Mn4CrO8 (#12)
functional: v2-sregTM
remark: not the ground state
density of states within about 0.4 eV of the Fermi level: 0.242 states/eV per atom
spin polarisation near the Fermi level: -36.72 %
largest spin moment on one atom: 4.323 μB

Heusler MnFe2Al, Pb(Al) defect, 1 in every 8 substituted
functional: HSEsol
remark: not the ground state
density of states within about 0.4 eV of the Fermi level: 0.403 states/eV per atom
spin polarisation near the Fermi level: -34.07 %
net spin moment of the cell: 64.73 μB
largest spin moment on one atom: 3.139 μB

La2IrIn8 (#123), In(i)^0 defect, periodic cell with 33 atoms
functional: PBEsol
density of states within about 0.4 eV of the Fermi level: 0.408 states/eV per atom

Hf3Zr2Ge3 (#193)
functional: HSE12
density of states within about 0.4 eV of the Fermi level: 0.338 states/eV per atom

La2Ir3PdAl4 (#115)
functional: optB88-vdW
density of states within about 0.4 eV of the Fermi level: 0.646 states/eV per atom

Fe3Si (Fm-3m), Cu substituting for Si, 25% Cu
functional: LDA
density of states within about 0.4 eV of the Fermi level: 1.131 states/eV per atom
spin polarisation near the Fermi level: 11.91 %
net spin moment of the cell: 19.06 μB
largest spin moment on one atom: 2.357 μB

YV6Sn6 (#191), Ga(Sn) defect (6-fold site), 1 in every 18 substituted
functional: HSE06
density of states within about 0.4 eV of the Fermi level: 0.400 states/eV per atom

Co2NiAgAl4 (Cmmm), neutral Al-on-Ni antisite, 32-atom cell
functional: r²SCAN
density of states within about 0.4 eV of the Fermi level: 0.460 states/eV per atom

copper(I) telluride (#12)
functional: SG4
density of states within about 0.4 eV of the Fermi level: 0.241 states/eV per atom

Hf3P (#82), Ti(Hf) defect (14-fold site), dopant: Ti, 4.17%
functional: r²SCAN
density of states within about 0.4 eV of the Fermi level: 0.622 states/eV per atom

LaPdBi2 (C2/m), neutral Pd vacancy, 32-atom cell
functional: r²SCAN
density of states within about 0.4 eV of the Fermi level: 0.553 states/eV per atom

AuCu3 (#139), v(Au)^0 defect, periodic cell with 32 atoms
functional: PBEsol
density of states within about 0.4 eV of the Fermi level: 0.308 states/eV per atom

La4SbTe7 (#115), v(La)^0 defect (next to 9 Te), periodic cell with 24 atoms
functional: r2SCAN+rVV10
remark: doubtful
density of states within about 0.4 eV of the Fermi level: 0.355 states/eV per atom

SrRuZnP (P4/nmm), neutral Ru vacancy, 32-atom cell
functional: r²SCAN
density of states within about 0.4 eV of the Fermi level: 0.422 states/eV per atom

MnPd6Ni (#123)
functional: PBEsol
density of states within about 0.4 eV of the Fermi level: 1.330 states/eV per atom
spin polarisation near the Fermi level: -18.18 %
largest spin moment on one atom: 3.900 μB

YbH2O2Cl (#11), Se(Cl) defect, 1 in every 4 substituted
functional: PBEsol
density of states within about 0.4 eV of the Fermi level: 2.854 states/eV per atom

InAlPSb (#156), P(Sb)^0 defect, periodic cell with 36 atoms
functional: MS-B86bl
density of states within about 0.4 eV of the Fermi level: 0.054 states/eV per atom

La2AgCu4Ge3 (#115)
functional: LDA
density of states within about 0.4 eV of the Fermi level: 0.419 states/eV per atom

Hf7Ta (#229)
functional: PBEsol
density of states within about 0.4 eV of the Fermi level: 1.717 states/eV per atom
highest zone-centre vibration of the computed cell: 139.3 cm⁻¹

ZrMo2ReS8 (#25), Bi(Mo) defect (site 2 of 2), 1 in every 4 substituted
functional: HSE06+D3(BJ)
density of states within about 0.4 eV of the Fermi level: 0.217 states/eV per atom

alpha-tin, Ni(Sn) defect, 1 in every 32 substituted
functional: PBEsol
density of states within about 0.4 eV of the Fermi level: 0.285 states/eV per atom

YSi2 (P6/mmm)
functional: HSE03
density of states within about 0.4 eV of the Fermi level: 0.476 states/eV per atom

Sr2IrCoSi2 (#115)
functional: r2SCAN+rVV10
density of states within about 0.4 eV of the Fermi level: 0.492 states/eV per atom

Ti2PdAl8 (#123), Ti(Pd)^0 defect, periodic cell with 44 atoms
functional: rev-vdW-DF2
density of states within about 0.4 eV of the Fermi level: 0.514 states/eV per atom

SrPdGa (#189)
functional: HSE06
density of states within about 0.4 eV of the Fermi level: 0.432 states/eV per atom

FeNi5B6 (#38)
functional: r2SCAN+rVV10
density of states within about 0.4 eV of the Fermi level: 0.304 states/eV per atom
spin polarisation near the Fermi level: -4.88 %
largest spin moment on one atom: 1.591 μB

RhPt2Zn (#65)
functional: HSE06
density of states within about 0.4 eV of the Fermi level: 0.559 states/eV per atom

RhPt3Al4 (R3), Zn substituting for Pt, 1 in 12
functional: HSE06
density of states within about 0.4 eV of the Fermi level: 0.296 states/eV per atom

YPd4Al3 (#166), Ge(Al) defect (7-fold site), 1 in every 12 substituted
functional: r²SCAN
density of states within about 0.4 eV of the Fermi level: 0.386 states/eV per atom

Rh6In3B2Sn2 (P-62m), neutral Sn vacancy, 26-atom cell
functional: HSE06
density of states within about 0.4 eV of the Fermi level: 0.325 states/eV per atom

SrAgIn2Sn (I4mm)
functional: HSE06
density of states within about 0.4 eV of the Fermi level: 0.202 states/eV per atom

Y4AgZn (#123)
functional: r2SCAN+SOC
density of states within about 0.4 eV of the Fermi level: 1.148 states/eV per atom